Simulation summary

Compound, Symmetry, Case, Method, Remark, Result
SnNi2As, Pmmn, "(001) surface, t_film = 13.0 Å", DFT-HSE06, -, computed bandgap energy 0.00 eV
AuSc4Se3, P2/c, "neutral H_i, 32-atom cell, chemical potentials of the pure elements", DFT-r2SCAN, -, E_form 0.11 eV
Pt3IrSb8, R-3, -, r2SCAN+rVV10+SOC, -, computed bandgap energy 0.00 eV
PbCO2Cl, C2/m, "(110) surface, t_film = 16.6 Å", DFT-HSE06, -, IP 7.40 eV
Cu5Sc6Mg, Cmmm, "(010) surface, t_film = 6.9 Å", BEEF-vdW, -, electron work function 3.56 eV
AgScBaS2Se, Cmcm, "(110) surface, t_film = 11.5 Å", MS-B86bl, doubtful: it includes the strain energy of another functional's geometry, surface formation energy 0.33 J/m^2
NiMoB2, P21/m, "(110) surface, t_film = 11.6 Å", DFT (LDA), doubtful: it includes the strain energy of another functional's geometry, surface formation energy 3.25 J/m^2
Ti3CN2, P4/nmm, "neutral N vacancy (site 2 of 2), 48-atom cell", DFT-r2SCAN, -, mean density of states in a window of roughly ±0.4 eV centred on EF 0.327 states/eV per atom
Ni5Co3Nb4, Amm2, -, mTASK, -, mean density of states in a window of roughly ±0.4 eV centred on EF 0.906 states/eV per atom; DOS spin polarization near EF -20.08 %; largest atomic spin magnetic moment 1.828 μ_B
rubidium hydrogen selenate, P1, -, DFT-HSE06, -, cell length a 4.667 angstrom; cell length b 7.747 angstrom; c-axis lattice parameter 10.77 angstrom
TiRuSi, P-62m, -, DFT-r2SCAN, -, computed bandgap energy 0.00 eV
CrAgTe2, R-3m, "(11-20) surface, t_film = 3.9 Å", MGGAC, -, magnetization M 0.75 Bohr magnetons per atom
Ga2BAs2Sb, Cm, "C_B, 1-in-5 replacement", DFT-PBEsol, -, substitution energy E_sub 2.62 eV
Ga6CuSr, P4/mmm, "neutral Ga_i, 32 atoms per supercell", DFT-r2SCAN, -, largest displacement of a host atom 0.114 angstrom
chalcopyrite cadmium germanium diarsenide, -, "Re_Ge, 1-in-8 replacement", B1WC, "doubtful: the moment doesn't fit the electron count, so bands are partly filled on this k-mesh", computed HOMO-LUMO gap 0.000 eV; total magnetic moment per cell 0.750 μ_B; largest atomic spin magnetic moment 0.410 μ_B
ordered Cd0.5Hg0.5S, Cmmm, -, CAM-B3LYP, -, computed bandgap energy 3.84 eV